triclinic Li₄Ni₃Ti₃Sb₂O₁₆ in P1 was studied in r²SCAN+U, where its ρ equals 4.64 g/cm^3 and its E_compound − E_competing phases equals 8 meV per atom.